Computed values

evGW@r²SCAN run on Na5CuO4 [C2/m] finished: theoretical band gap = 3.84 eV